Simulation summary

formula; space group; case; method; remark; result
gaseous SiMe3(acac); -; name: (acetylacetonato)trimethylsilane; binary-encounter-Bethe (BEB) theory on G0W0 levels//ωB97X-D3(BJ); not checked against measurements; "total electron-impact ionization cross section at 10 eV 0.205 Å²; total electron-impact ionization cross section at 12 eV 0.859 Å²; total electron-impact ionization cross section at 15 eV 3.04 Å²; total electron-impact ionization cross section at 20 eV 9.32 Å²; total electron-impact ionization cross section at 30 eV 18.6 Å²; total electron-impact ionization cross section at 50 eV 26.4 Å²"
reaction CH2C(O)CHC(O)O* + O* → CHC(O)CHC(O)O* + OH* on the Rh(100) surface; -; -; harmonic transition-state theory on RPBE//rev-vdW-DF2; -; "log10 of the forward rate constant in s⁻¹ (200 °C, per site at unit coverages) -0.6; log10 of the forward rate constant in s⁻¹ (300 °C, per site at unit coverages) 1.7; log10 of the forward rate constant in s⁻¹ (400 °C, per site at unit coverages) 3.3; log10 of the backward rate constant in s⁻¹ (300 °C, per site at unit coverages) 2.5"
HCOOH* → HCOO* + H* on Ru(0001) with 1.3 chd per nm²; -; 1.59 nm² cell, chd: 1,3-cyclohexadiene; harmonic transition-state theory on RPBE//rev-vdW-DF2; the search may have missed a lower arrangement of the layer; "log10 of the forward rate constant in s⁻¹ (200 °C) 12.0; log10 of the forward rate constant in s⁻¹ (300 °C) 12.2; log10 of the forward rate constant in s⁻¹ (400 °C) 12.4; log10 of the backward rate constant in s⁻¹ (300 °C, per site at unit coverages) 3.8"
reaction tmm* → CH2C(CH)CH2* + H* on Al/Cu-terminated η2-CuAl(001) (axes b < c < a); -; tmm: trimethylenemethane; harmonic transition-state theory on RPBE//rev-vdW-DF2; -; "log10 of the forward rate constant in s⁻¹ (200 °C) -7.0; log10 of the forward rate constant in s⁻¹ (300 °C) -3.5; log10 of the forward rate constant in s⁻¹ (400 °C) -1.0; log10 of the backward rate constant in s⁻¹ (300 °C, per site at unit coverages) 4.1"
Bi3SbTe6; No. 166; sodium in an interstitial position, ordered phase of the alloy; r²SCAN+rVV10 with HSE06 band edges + a hydrogenic model with r²SCAN's band mass; "a lower state may be missing; spin-orbit coupling matters here, and is left out; this method missed its lab check"; "transition level above valence band (+1/0) 0.70 eV; transition level below conduction band (+1/0) 0.00 eV"
baddeleyite-type hafnium dioxide; -; strontium replacing hafnium neighboring copper in an interstitial position, charge +2, spin 1/2, about C1 symmetry, nucleus: Cu with 4 O at 1.81 to 1.83 Å and 2 Hf at 2.58 to 2.59 Å, part of the defect, 3.7 Å from the atom with the most spin; HSE06; not checked against measurements; "quadrupole coupling eQVzz/h of ⁶³Cu 59.8 MHz; field-gradient asymmetry η 0.16"
4H-SiC; P63mc; Mg on Si's site next to vanadium (V, which isn't a vacancy) on Si's site, 4H polytype, charge -2, spin 1/2, on the quasi-cubic site of Si and the quasi-cubic site of Si, about C1 symmetry, nucleus: Mg with 4 C at 2.08 to 2.11 Å, part of the defect, 3.04 Å from the atom with the most spin; r²SCAN on HSE06 geometries; -; "quadrupole coupling eQVzz/h of ²⁵Mg 4.46 MHz; net spin on the atom (in its Voronoi cell) -0.004 electrons"
aqueous oxidation of the Si-P bond of SiH2(OH)-PH2 (a cluster model of phosphorus-doped silicon) by peracetic acid with HF; -; 3 further explicit waters, etchant at 1 mol/L, its parts already together, a second alternative to the lowest path found, multistep oxidation; r²SCAN-D4/SMD//B3LYP-D4; "this method missed its lab check; the vibrations don't confirm a saddle"; Gibbs energy barrier at 25 °C (largest rise from the reactants or any minimum reached first) 48.5 kJ/mol
single F atom adsorbed on clean InP(110); -; -; HSE06//r²SCAN+rVV10; the same calculation in r2SCAN+rVV10 missed its lab check on barriers; "hopping diffusion barrier in the easiest direction 0.572 eV; hopping diffusion barrier in the second easiest direction 0.966 eV"
the reaction Pt(CH2CHCH2)2* → Pt(CH2CHCH2)(CH2CCH2)* + H* on Pt(111); -; -; rev-vdW-DF2; -; "C-H distance in the transition state (breaking bond) 1.62 Å; magnitude of the transition state's imaginary frequency (rigid slab) 790 cm-1; net Bader charge on the adsorbate in the transition state 0.20 e; zero-point correction to the forward barrier -0.17 eV"
otherwise Cl-passivated Ge(001)-2×1 surface; -; reaction SiHCl3(g) → SiCl3* + H* (dissociative adsorption) at the two atoms of one dimer (bare Ge and bare Ge), 2.56 nm² slab cell; RPBE//r²SCAN+rVV10; r2SCAN+rVV10 missed its lab check on barriers; "activation barrier (from the adsorbed state) 1.24 eV; transition-state energy (relative to the separated reactants) 1.36 eV; reverse barrier 1.57 eV; overall barrier (largest rise from any state to a later one) 1.36 eV"
α-quartz SiO2(0001) with 9.7 geminal silanols per nm²; -; "Cl atom (in Cl5Si2; bonded to Si; one of 5 alike) of the adsorbed product of the step O-H* + Si2Cl6 → O-Si(SiCl3)Cl2* + HCl (SiCl3 = trichlorosilyl), coverage 0.70 per nm²"; HSE06 ΔSCF on r²SCAN+rVV10 geometries; "its lab check passed, but had no case like this; the product may have lower forms"; core-level Cl 2p3/2 binding energy (from the vacuum level of the adsorbate-free surface, calibrated to one measured line) 205.97 eV
Cl on the Cu site at the CSL interface between Al-terminated θ-CuAl2(001) and N-terminated TaN(0001) in the WC structure; -; one impurity atom per 1.08 nm², near-coincidence match of 3:15 surface cells, in-plane rotation 15°, misfit accommodated by straining TaN 0.1% and -3.7%; PBEsol; "the same calculation in r2SCAN missed its lab check; an idealized interface, with no sites tried inside the TaN; the fracture surfaces are metastable; may depend strongly on the coverage; the conductor would break within itself first"; Rice-Wang change in the work of separation per solute atom (negative if embrittling) (solute on the CuAl2 fracture surface) -1.61 eV
Bi atom occupying an Ti site in amorphous Ru50Ti50; -; average over sites; RPBE on r²SCAN geometries; "not checked against measurements; a learned potential made the glass; only 1 site gave a value; sites were chosen for an easy hop of the host's atom"; "binding energy to a neighbouring Ti vacancy (positive if they attract) 0.41 eV; barrier to hop into a neighbouring Ti vacancy 0.28 eV"
amorphous Si3N4 with 4.3 F and 4.3 NH per nm²; -; "band of the Si-N stretch of NH bonded to two Si (mixed with the Si-F stretch of F bonded to Si; one mode per cell), lateral cell size 1.2 nm²"; PBEsol; "not checked against measurements; one small patch, and a learned potential made the glass; rough, from few k-points"; infrared intensity (per cell, summed over both in-plane directions) 400 km/mol
perovskite BaTiO3 supercell of 8 formula units with 1 Ti replaced by Ga and another 1 by Ta; -; clamped single-domain crystal at 0 K, lowest-energy atomic arrangement found, optimized at zero stress, space group Cm, referred to pseudocubic axes a ≤ b ≤ c; LDA; "the same calculation in r2SCAN+rVV10 missed its lab check; the cell is polar, so this may be a frozen ferroelectric's response"; "mean static permittivity 83.7; static permittivity along a 96.0; static permittivity along b 96.0; static permittivity along c 59.2"
the reaction NH3* + Br* → NH2* + HBr* on Mo(321) precovered with 6.3 Br per nm²; -; 1.11 nm² cell; r²SCAN+rVV10//rev-vdW-DF2; "not checked against measurements; the layer rearranges into a higher form than its reference, and a lower one may exist"; reaction energy (each species adsorbed separately) 1.42 eV
amorphous In-Ga oxide (In:Ga = 1:5); -; "O atom (neighbours Ga at 1.77 Å (which has 4 O), Ga at 1.82 Å (3 O); 2.96 Å from the defect) at an O vacancy (charge 0; the missing O was bonded to 3 Ga; nearest metals Ga at 1.5 Å, Ga at 1.5 Å, Ga at 3.4 Å, Ga at 3.7 Å and Ga at 3.7 Å)"; r²SCAN with half a core hole; "such values missed their lab check; a learned potential made the glass; includes a lasting rearrangement of the glass"; "shift of the onset of the O K-edge absorption (relative to the same atom without the defect) -0.71 eV; shift of the centroid of the O K-edge absorption (relative to the same atom without the defect) -0.10 eV"
SnO2(110) (rutile, P4_2/mnm, clean surface); -; "etch step *SnF + HF(g) → *SnF-F + H (on 1 O) (HF splitting its H-F bond; once the site has reacted with 1 HF), periodic slab with a lateral area of 1.29 nm²"; transition-state theory on rev-vdW-DF2//r²SCAN+rVV10; "not checked against measurements; a barrierless path may exist; a higher saddle may lie on the way; sensitive to the slab's thickness"; "log10 of the rate of crossing the barrier in s⁻¹ (from the gas at 1 Torr, per free site, 250 °C) 4.1; log10 of the rate of crossing the barrier in s⁻¹ (from the gas at 1 Torr, per free site, 600 °C) 3.4; log10 of the rate constant of crossing the barrier in s⁻¹ (from the adsorbed state, 25 °C) -0.4; log10 of the rate constant of crossing the barrier in s⁻¹ (from the adsorbed state, 250 °C) 5.3; log10 of the rate constant of crossing the barrier in s⁻¹ (from the adsorbed state, 600 °C) 8.3"
bare TiN(100); -; band of the Hf-Cl stretch of Cl bonded to Hf and Ti (2 modes per cell) at the reacting site after the step HfCl4 → HfCl3* + Cl*, 1.2 nm² cell; r²SCAN+rVV10; the product may have lower forms; "mean length of the stretching bonds 2.371 Å; Cartesian force constant between the bond's two atoms (along the bond) 11.6 eV/Å²"
clean Cu2O(111); -; "O atom (bonded to H and C; donating an H bond to O) of intact adsorbed acetic acid, at a coverage of 0.81/nm²"; PBEsol ΔSCF on r²SCAN+rVV10 geometries; "its lab check passed, but had no case like this; another termination may be more stable; the surface is metastable, as it has a lower form; includes a rearrangement of the slab; less sure, as electrons probably drifted into a level that the hole pulls down"; "core-level O 1s binding energy (from the vacuum level of the adsorbate-free surface, calibrated to one measured line) 538.54 eV; core-level O 1s binding-energy shift (relative to the substrate's own line) 2.53 eV"
Ga7AlAs8; No. 216; calcium replacing gallium, ordered alloy, 24g site, 4 As neighbours at a mean 2.46 Å; r²SCAN with HSE06 band edges; "spin-orbit coupling matters here, and is left out; this method missed its lab check"; "transition level above valence band (0/-1) 0.16 eV; transition level below conduction band (0/-1) 1.32 eV"
H⁺ dissociation from aqueous [TeO2(OH)]⁻ to form [TeO3]²⁻; -; -; ωB97M-V/C-PCM//B3LYP-D4 with no outer waters and a literature proton hydration energy; the same calculation in ωB97M-V/SMD missed its lab check; pKa at 25 °C 21.6
hafnium disilicide; No. 63; substrate-free layer, 3.89 nm thick, parallel to the (010) plane, 26 atomic layers, Si termination top and bottom, bulk-truncated d_12(Si–Hf) = 2.10 Å, 300 K, I ∥ [001], site-projected within atomic spheres; r2SCAN; -; share of the ballistic conductance (layer 13 from the top, Si) 1.1 %
MoCl5 adsorbed on bare In0.5Ga0.5As(110); -; coverage 0.69 per nm², intact; rev-vdW-DF2//r²SCAN+rVV10; "the same calculation in r2SCAN+rVV10 missed its lab check; partly dissociated, with a bond stretched by over 18%; the alloy is an ordered stand-in"; adsorption energy (negative if bound) -1.61 eV
layered hexagonal (held flat) AlN with Zn on 8.33% of the cation sites and Ti on 8.33% of the cation sites; -; clamped to the wurtzite phase's (0001) plane at +1% biaxial strain, one quasi-random Al40Zn4Ti4N48 cell; HSE06 on r²SCAN+rVV10 geometries; not checked against measurements; energy relative to the wurtzite film 285.5 meV per formula unit
amorphous oxide with a metal composition of In:Ga:Zn = 1:1:4; -; "Zn atom (bonded to 4 O; 3.89 Å from the defect) (the higher in coupling of 2 such) at an O vacancy with one H 4.2 Å away (charge -1; as H on metal; the missing O was bonded to 1 In and 3 Zn; the metals nearest to the vacant site are Ga at 1.5 Å, In at 1.8 Å, Zn at 2.5 Å, Zn at 2.6 Å and Zn at 3.3 Å)"; HSE06 on r²SCAN geometries; "such values missed their lab check; a learned potential made the glass; metals trap two of the electrons, and in HSE06 such forms are almost never as stable as charge +1"; quadrupole coupling C_Q of ⁶⁷Zn -22.2 MHz
bare MgO(100); -; "surface Mg atom (bonded to 5 O, and to O of the adsorbate; 0.1 Å above the adsorbate-free surface's top heavy atom; one of 2 alike) beside reacted hexafluoroacetylacetone (enol) (split into C5HF6O2 (on Mg) and H (on O)), coverage 0.71 per nm²"; r²SCAN ΔSCF on r²SCAN+rVV10 geometries; "its lab check passed, but had no case like this; other products may be lower"; "core-level Mg 2p3/2 binding-energy shift (relative to the substrate's own line) 0.87 eV; initial-state part of the Mg 2p3/2 shift (relative to the substrate's own line) 0.66 eV; final-state (screening) part of the Mg 2p3/2 shift (relative to the substrate's own line) 0.21 eV"
near-surface P out-diffusion in tetragonal WSi2(112) (Si-terminated); -; from the preferred subsurface site in the top 2.15 Å to the preferred adsorption site, at 1.2 P atoms per nm²; rev-vdW-DF2; "not checked against measurements; a host atom moved far off its site; metastable, as a structure with a displaced host atom lies over 1 eV lower; the saddle leads to a state with a displaced host atom; not the effective barrier, as the route passes a lower minimum that would trap the atom"; energy of the saddle point relative to the starting site (without zero-point energy) 0.11 eV
HF attack on a Si(OH)2F-OSi(OH)3 cluster representing SiO2 with Si–O bond rupture in aqueous medium; -; no additional explicit H2O molecules, 1 mol/L etchant, associative route; r²SCAN-D4/SMD//B3LYP-D4; "this method missed its lab check; the change with temperature is unreliable"; log10 of the Eyring rate per bond in s⁻¹ (80 °C, 1 mol/L of etchant) -0.5
HF attack on a Zr(OH)3-OZr(OH)3 cluster representing ZrO2 with Zr–O bond rupture in aqueous medium; -; no added explicit waters, c(etchant) = 1 mol dm⁻³, path starting with coordination of the new group to the metal; ωB97M-V/SMD//B3LYP-D4; "this method missed its lab check; the change with temperature is unreliable; the metal has fewer neighbors than in many solids, so may react far more easily than its film; the metal may hold too few waters; ωB97M-V's barriers on metals are below measured ones; forms with a further bridge, which can be much lower, were left out"; "Gibbs energy barrier at 80 °C (largest rise from the reactants or any minimum reached first) 65.4 kJ/mol; log10 of the Eyring rate per bond in s⁻¹ (80 °C, 1 mol/L of etchant) 3.2"
gaseous AlCl2(hmds); -; name: (bis(trimethylsilyl)amido)dichloroaluminium; G0W0@ωB97X-D3(BJ)//ωB97X-D3(BJ); not checked against measurements; "binding energy of occupied level 2 (counted from the highest, with levels of like energy grouped) 10.7 eV; binding energy of occupied level 3 (counted from the highest, with levels of like energy grouped) 11.1 eV; binding energy of occupied level 4 (counted from the highest, with levels of like energy grouped) 11.6 eV; binding energy of occupied level 5 (counted from the highest, with levels of like energy grouped) 11.8 eV; binding energy of occupied level 6 (counted from the highest, with levels of like energy grouped) 11.9 eV; binding energy of occupied level 7 (counted from the highest, with levels of like energy grouped) 12.1 eV"